First-principles data

compound	symmetry	case	method	remark	result
InCu₃Se₂	#12	-	r2SCAN meta-GGA	doubtful: the gap is so narrow that the bands may be inverted	hole effective mass mh* harmonically averaged over directions 0.447 m0
PbCuF₄	#12	-	LAK	doubtful	hole effective mass mh* harmonically averaged over directions 1.757 m0
C₆H₂Br₂N₂O	#19	pressure: 1 GPa	r2SCAN+D3(BJ)	doubtful: two programs disagree under rVV10	hole effective mass mh* harmonically averaged over directions 5.366 m0
InAlSe₂	#122	-	r2SCAN meta-GGA	-	hole effective mass mh* harmonically averaged over directions 0.487 m0
Ga₄TeSe₃	#8	-	r2SCAN+D3(BJ)	-	hole effective mass mh* harmonically averaged over directions 0.313 m0
Sc₂In₂As₃F₃	#5	-	DFT (PBEsol)	doubtful: the gap is so narrow that the bands may be inverted	hole effective mass mh* harmonically averaged over directions 1.103 m0
Al₃In₂N₅	#71	-	DFT (PBEsol)	-	hole effective mass mh* harmonically averaged over directions 0.580 m0
Cd₆MgZnS₆Se₂	#42	-	r2SCAN meta-GGA	-	hole effective mass mh* harmonically averaged over directions 0.393 m0
ScAgSe₂	#164	(101̄0) in-plane biaxial strain of +1.5%	mBEEF	-	hole effective mass mh* harmonically averaged over directions 0.307 m0; elastic strain energy -1.380 meV atom⁻¹; average in-plane normal stress (+ tensile, − compressive) -0.050 GPa
Sr₆AsP₂At₃	#12	-	r2SCAN meta-GGA	doubtful	hole effective mass mh* harmonically averaged over directions 0.807 m0
KLiSn₄Br₁₀	#97	-	DFT (PBEsol)	-	hole effective mass mh* harmonically averaged over directions 1.459 m0
NaAlSiSe₄	#82	lattice parameters set to AgAlSiSe₄ values	r2SCAN meta-GGA	doubtful	hole effective mass mh* harmonically averaged over directions 1.334 m0